| Compound | System | Theory | Rh-Cl bond length (bond that breaks during the reaction) [angstrom] | Rh–Cl Mayer BO (bond cleaved in the reaction) | Separation of the rhodium and germanium atoms between which the reaction forms a bond [angstrom] | Rhodium-germanium bond order from Mayer analysis for the bond that the reaction forms | Separation of the germanium and chlorine atoms between which the reaction forms a bond [angstrom] | Germanium-chlorine bond order from Mayer analysis for the bond that the reaction forms |
|---|---|---|---|---|---|---|---|---|
| transition structure for the gas-phase insertion reaction between RhCl3 and GeH2 to give Rh(GeH2Cl)Cl2 | singlet PES, step 2/2 | ωB97X-D3(BJ) | 3.08 | 0.17 | 2.30 | 0.91 | 2.18 | 0.92 |